Simulation summary

DFT-PBEsol run on spinel CuS4V2 finished: volume = 16 Å³ per atom
r2SCAN+U run on Cr2La2O5 (#84) finished: volume = 14 Å³ per atom
r2SCAN+rVV10 run on CdOsSc2 (#221) finished: volume = 19 Å³ per atom
DFT-r2SCAN run on Ge5Pt5V4 (#82) finished: volume = 18 Å³ per atom